Simulation summary

crystal; space group; system; functional; density of states within about 0.4 eV of the Fermi level [states/eV per atom]
YSc2N; R-3m; neutral vacant Y site, 36-site supercell; PBEsol; 0.981